Computed values

MACE-MPA-0 (machine-learned potential) run on PtSr2O4 (Cmmm) (remark: without LO-TO splitting) finished: highest zone-center phonon frequency = 495 cm⁻¹